r²SCAN gives tetragonal Mg₃Hg₂Se₅ in I-4m2, tetragonal a calculated smallest direct band-gap energy Eg,dir of 0.97 eV.
fully quasi-harmonic phonons in HSE06 (with r2SCAN's k-mesh correction) gives orthorhombic SrGa₂S₄ (strontium thiogallate) in Cccm, orthorhombic a HSE06 fully quasi-harmonic mean linear CTE at 300 K of 16.5 ×10⁻⁶ K⁻¹.
r2SCAN+DMFT at 600 K with no U on the anions predicts that rhombohedral HfTi₂N₂ in R-3m, rhombohedral (double counting: following, bands: r2scan, kelvin: 600, wavelength: 5000) has a band gap in the paramagnetic state (DMFT optics) of 0.0 eV, a reflectivity at 5000 nm (DMFT) of 86 %, a DMFT absorption coefficient at 5000 nm of 28.6 per μm, a DMFT optical conductivity integrated up to 0.5 eV, normalized to the band-structure value of 98 %, a DMFT solar absorptance of a flat surface of 43 % and a daylight transmittance of a 10 nm film of the metal from dynamical mean-field theory of 28 %.
r²SCAN gives tetragonal Ag₂CdSiS₄ in I-42m, tetragonal an electronic dielectric permittivity εel (r2SCAN meta-GGA) of 5.90.
r²SCAN gives the (10-11) surface of K3SbSe4 in R3c a surface energy per unit area of 0.25 J m-2.
r2SCAN+U gives monoclinic VWO₄ in C2/m, monoclinic an atomic volume of 12.7 Å^3/atom.
HSE06, on the structure from r2SCANh, of the electrons alone, at long wavelengths predicts that tetragonal Pr₂Ti₂O₅S₂ in I4/mmm, tetragonal has a refractive index from the HSE06 hybrid functional of 2.376 and a Δn (HSE06) of 0.011.
r²SCAN predicts that orthorhombic Sc₅Ge₄ in Pnma, orthorhombic has an rms electron velocity at the Fermi level of 2.63 10⁵ m/s, a Drude plasma frequency for E ∥ a of 2.26 eV, a Drude plasma frequency for E ∥ b of 1.26 eV and a plasma frequency along the c axis of 2.40 eV.
HSE06 predicts that GePN3 in P21 has a calculated smallest direct band-gap energy Eg,dir of 5.52 eV, a calculated fundamental gap including spin–orbit effects of 5.47 eV, a theoretical density of 4.04 g/cm³ and a decomposition energy ΔEd (compound minus competing phases) of 29 meV atom⁻¹.
r2SCAN0 predicts that mullite-type Bi₂Al₄O₉ has an electronic contribution to the dielectric constant of 3.64, a lowest optical phonon frequency at Γ of 69 cm⁻¹ and an ω_max(Γ) with LO–TO splitting of 973 cm⁻¹.
a fit to the RPA's screening (on r2SCAN's bands) gives scheelite-type calcium tungsten oxide a range-separation parameter μ of 1.43 Å⁻¹.
r²SCAN predicts that the (023) surface of orthorhombic Er₄CdS₂ in Cmcm, orthorhombic has a surface energy per unit area of 1.08 J m-2.
DD-r2SCANH with spin-orbit coupling predicts that cubic CoSbS (cobalt antimony sulfide) in P2₁3, cubic has an excess of the smallest direct bandgap over the fundamental bandgap at the DD-r2SCANH level of 0.23 eV.
r²SCAN predicts that FeSi-type PdGa (treated as non-magnetic) has a theoretical density of 9.91 g/cm³, a cohesive energy of 4.13 eV/atom and a total density of states (TDOS) at EF of 0.264 per eV per atom.
r²SCAN gives the (112) surface of tetragonal ZrTi₂Sb in P4₂/mmc, tetragonal a surface energy per unit area of 1.35 J m-2.
r2SCAN+rVV10 predicts that rhombohedral In₃Se₂ in R-3m, rhombohedral has a modulus of rigidity of 14 GPa and an elastic modulus of 36 GPa.
r²SCAN predicts that K2Ti4O9 in C2/m has a highest principal lattice thermal conductivity (LTC) at 300 K from an r2SCAN phonon BTE calculation of 4.17 W/m·K.
r2SCAN+rVV10 gives monoclinic KNd(CO₃)₂ in Pc, monoclinic an atomic volume of 13.2 Å^3/atom.
In experiments on As4S3 (Pnma), the density is 3.57 g/cm³ (α-dimorphite, X-ray density, X-ray diffraction). r2SCAN+rVV10 gives dimorphite (tetraarsenic trisulfide) in Pnma, orthorhombic a theoretical density of 3.55 g/cm³, a decomposition energy ΔEd (compound minus competing phases) of 16 meV atom⁻¹ and a cohesive energy of 3.19 eV/atom.
the bands' velocities (r2SCAN, with PBEsol's spin-orbit correction) gives tetragonal TiTa₃C₄ in I4/mmm, tetragonal (spin-orbit: if heavy) an unscreened plasma frequency ωp from the r²SCAN functional of 7.01 eV.
PBEsol's bands and phonons, by Fröhlich's formula predicts that tetragonal Sc₂MoO₆ in P4₂/mnm, tetragonal has a Fröhlich coupling constant α of the more strongly coupled carrier of 3.7.
r²SCAN predicts that the (2-1-13) surface of rhombohedral Mg₈Au₆Al in R-3, rhombohedral has a surface energy per unit area of 0.88 J m-2.
r²SCAN predicts that the (101) surface of kesterite-type copper zinc tin sulfide has a surface energy per unit area of 0.51 J m-2.
r²SCAN gives tetragonal LaThPb₆ in P4/mmm, tetragonal an E_f of -0.43 eV/atom.